{"compound": "tetragonal HfN8Si5", "space_group": "#82", "system": "(001)-plane biaxial strain: +2%", "method": "HSE", "strain normal to the (001) plane [%]": -2.694}
{"compound": "tetragonal ordered Cs0.5Na0.5Br", "space_group": "#129", "system": "(001)-plane biaxial strain: +1.5%", "method": "HSE", "strain normal to the (001) plane [%]": -0.545}
{"compound": "Hf2MoCo6Al3", "space_group": "P4/mmm", "system": "+3.6% biaxial strain in the (001) plane", "method": "GGA-PBEsol", "strain normal to the (001) plane [%]": -3.532}
{"compound": "tetragonal ordered Ba0.5Sr0.5TiO3", "space_group": "#99", "system": "(001)-plane biaxial strain: -0.8%", "method": "GGA-PBEsol", "strain normal to the (001) plane [%]": 0.922}
{"compound": "VNi2Al", "space_group": "P4/mmm", "system": "+2% biaxial strain in the (001) plane", "method": "r²SCAN", "strain normal to the (001) plane [%]": -2.732}
{"compound": "tetragonal AuBaSn3", "space_group": "#107", "system": "(001)-plane biaxial strain: -3%", "method": "r²SCAN", "strain normal to the (001) plane [%]": 3.042}
{"compound": "tetragonal Np", "space_group": "#129", "system": "(001)-plane biaxial strain: +3.6%", "method": "r²SCAN", "strain normal to the (001) plane [%]": -3.854}
{"compound": "tetragonal Co4CuPt5", "space_group": "#123", "system": "(001)-plane biaxial strain: +3%", "method": "GGA-PBEsol", "strain normal to the (001) plane [%]": -3.645}
{"compound": "tetragonal NPuTe", "space_group": "#129", "system": "(001)-plane biaxial strain: +3%", "method": "GGA-PBEsol", "strain normal to the (001) plane [%]": -3.371}
{"compound": "tetragonal LaO2TeY", "space_group": "#107", "system": "(001)-plane biaxial strain: -2.4%", "method": "HSE", "strain normal to the (001) plane [%]": 1.591}
{"compound": "tetragonal S4Zr5", "space_group": "#87", "system": "(001)-plane biaxial strain: -0.75%", "method": "r²SCAN", "strain normal to the (001) plane [%]": 0.541}
{"compound": "tetragonal ordered Si0.5Sn0.5", "space_group": "#82", "system": "(001)-plane biaxial strain: -0.8%", "method": "HSE", "strain normal to the (001) plane [%]": 0.641}
{"compound": "CoPtNi2Si4", "space_group": "I4mm", "system": "+2.4% biaxial strain in the (001) plane", "method": "r²SCAN", "strain normal to the (001) plane [%]": -2.621}